DFT (PBEsol) predicts that the band of the O-H stretch of hydrogen-bonded OH bonded to two Hf (the higher in wavenumber of 2 such; one mode per cell) at the reacting site after the step O-H* + MoO2Cl2 → O-MoO2Cl* + HCl on hydroxylated m-HfO2(001) surface at a bridging OH coverage of 7.6 nm⁻² (cell area 1.1 nm²) (remark: such values missed their lab check in r2SCAN+rVV10; the product may have lower forms) has an ω_harm of 3011 cm⁻¹.